Calculations on LiFeF3 [Cmc21] with LDA yield a highest spin moment of any atom of 3.542 μ_B.